Simulation summary

1. amorphous mixed oxide of indium, gallium and zinc in the atomic proportions 10:1:1, nearest metal to an H on metal at an O vacancy holding two H (charge +2): r2SCAN ΔSCF (remark: not checked against measurements; a learned potential made the glass) scatter (1σ) of the core-level In 3d binding-energy shift (over 4 sites where that is In) 0.21 eV
2. amorphous In-Ga-Zn oxide (In:Ga:Zn = 4:2:3), nearest metal to an H on metal at an O vacancy holding two H (charge +2): r2SCAN ΔSCF (remark: not checked against measurements; a learned potential made the glass) scatter (1σ) of the core-level In 3d binding-energy shift (over 4 sites where that is In) 0.24 eV
3. amorphous In-Ga-Zn oxide (In:Ga:Zn = 3:1:1), nearest metal to an H on metal at interstitial H (charge -1): r2SCAN ΔSCF (remark: not checked against measurements; a learned potential made the glass; most sites include a lasting rearrangement of the glass; most sites probably have a lower form) scatter (1σ) of the core-level In 3d binding-energy shift (over 10 sites where that is In) 0.19 eV
4. a-InGaZnO<sub>4</sub> model prepared by cooling at 3 K/ps, metal with a share of the trapped electrons at interstitial H (charge -1; with two electrons trapped on metals): r2SCAN ΔSCF (remark: not checked against measurements; a learned potential made the glass; some sites may ionize in a larger cell; some sites aren't minima in HSE06; most sites include a lasting rearrangement of the glass; most sites are probably less stable than at charge +1) scatter (1σ) of the core-level In 3d binding-energy shift (over 28 sites where that is In) 0.33 eV
5. amorphous mixed oxide of indium, gallium and zinc in the atomic proportions 5:1:3, metal atom (of those within 4 Å) whose 1s level changes most at an O vacancy (charge +2): HSE06 ΔSCF on r2SCAN geometries (remark: not checked against measurements; a learned potential made the glass; some sites aren't minima in HSE06; some sites include a lasting rearrangement of the glass) scatter (1σ) of the core-level In 3d binding-energy shift (over 10 sites where that is In) 0.32 eV
6. amorphous In-Zn-O with In:Zn = 2:1, metal with a share of the trapped electrons at interstitial H (charge -1; with two electrons trapped on metals): HSE06 ΔSCF on r2SCAN geometries (remark: not checked against measurements; a learned potential made the glass; most sites may ionize in a larger cell; some sites aren't minima in HSE06; most sites include a lasting rearrangement of the glass; most sites are probably less stable than at charge +1) scatter (1σ) of the core-level In 3d binding-energy shift (over 13 sites where that is In) 0.24 eV
7. amorphous In-Zn-O with In:Zn = 1:2, metal with a share of the trapped electrons at interstitial H (charge -1; with two electrons trapped on metals): HSE06 ΔSCF on r2SCAN geometries (remark: not checked against measurements; a learned potential made the glass; most sites may ionize in a larger cell; some sites include a lasting rearrangement of the glass; most sites are probably less stable than at charge +1) scatter (1σ) of the core-level In 3d binding-energy shift (over 9 sites where that is In) 0.30 eV
8. amorphous In-Ga-O with In:Ga = 2:1, nearest metal to an H on metal at interstitial H (charge -1): LAK ΔSCF on r2SCAN geometries (remark: not checked against measurements; a learned potential made the glass; some sites include a lasting rearrangement of the glass; most sites probably have a lower form) scatter (1σ) of the core-level In 3d binding-energy shift (over 6 sites where that is In) 0.40 eV
9. amorphous mixed oxide of indium, gallium and zinc in the atomic proportions 5:1:6, metal atom (of those within 4 Å) whose 1s level changes most at an O vacancy (charge +2): HSE06 ΔSCF on r2SCAN geometries (remark: not checked against measurements; a learned potential made the glass; some sites aren't minima in HSE06; some sites include a lasting rearrangement of the glass) scatter (1σ) of the core-level In 3d binding-energy shift (over 8 sites where that is In) 0.25 eV